Crystal  Space group  Case  Functional  Result  measured
MnInAlS4  No. 82  -  r2SCAN  net spin moment 0.0 μB per atom  -
AgTe2  P-3m1  -  r²SCAN, from the Fermi surface  average plasma frequency (r2SCAN) 6.86 eV  -
TiTaB2  No. 47  (111) facet  r2SCAN  E_vac − EF 4.3 eV  -
W2TeSeS2  No. 8  -  DD-r²SCANH with spin-orbit coupling  DD-r2SCANH minimum direct gap minus fundamental gap 0.21 eV  -
CaHgSi  No. 216  (310) facet  r2SCAN  surface formation energy 0.6 J m-2  -
HfTiTa2Al3  No. 187  -  r²SCAN, Reuss's bound at 300 K  r2SCAN-calculated K_Reuss at 300 K 145.6 GPa  -
Li5Nb5WO18  No. 143  -  r²SCANh  formation energy -2.7 eV per atom  -
RbMnHfF7  Cmcm  -  r²SCAN+U  bulk elastic modulus 68 GPa  -
Al32O47  P2  -  HSE06  calculated E_gap 4.4 eV  -
RbCuTeS3  No. 198  -  r²SCAN+rVV10  calculated E_gap 2.0 eV  RbCuTeS3 (phase not stated): band gap 1.95 eV
Be2AlF7  No. 5  -  r2SCAN  calculated E_gap 9.4 eV  -
Sc2HfAu6  No. 139  -  PBEsol  bulk resistivity at room temperature 17 uOhm cm  -
Nb3As2Te2  No. 164  -  r2SCAN  Allen-Dynes logarithmic average frequency ωln calculated with the r2SCAN functional 11.3 meV; λL (clean limit, r2SCAN) 105 nm; ξ_clean (r²SCAN) 51 nm; relative width of the superconducting gap distribution on the Fermi surface (r2SCAN functional) 60 %; electron–phonon coupling constant times mean square phonon energy in r2SCAN 193 meV²  -
Cs2CoUO6  No. 71  -  r²SCAN+U  net spin moment 0.0 μB per atom  -
GaAlSe3  No. 9  -  r²SCAN+rVV10  formation energy -0.8 eV per atom  -
Cu3Co3S8  R-3m  -  r2SCAN  minimum over directions of the r2SCAN phonon-limited resistivity ρ at 300 K 58.65 uOhm cm; r2SCAN electrical resistivity anisotropy ratio (max/min) 1.41; phonon-limited resistivity at 77 K from the Ziman formula (r2SCAN) 8.67 uOhm cm; phonon-limited TCR at 300 K 0.388 % per K; electron transport lifetime τtr at 300 K (Drude model, r2SCAN) 11.3 fs; ħω_p (r²SCAN) 2.44 eV  -